crystal	system	functional	remark	result
freestanding HfO2 membrane with (111) faces and 6 cation layers, derived from the polar oIII polymorph (Pca2_1)	polar axis c, with 1 × (OH⁻ added on the positive face and H⁺ added on the negative face), doped with 1 Ti for Hf per 45 Å² cell, dopants in the outermost cation layer at the polarization's positive face	PBEsol on r²SCAN+rVV10 geometries	not checked against measurements	solution energy relative to rutile TiO2 and monoclinic HfO2 -0.005 eV per Ti
freestanding ZrO2 membrane with (111) faces and 6 cation layers, derived from the polar oIII polymorph (Pca2_1)	polar axis c, with 1 × (OH⁻ added on the positive face and H⁺ added on the negative face), doped with 1 Ti for Zr per 46 Å² cell, dopants in the middle layers	r²SCAN+rVV10	not checked against measurements	solution energy relative to rutile TiO2 and monoclinic ZrO2 0.437 eV per Ti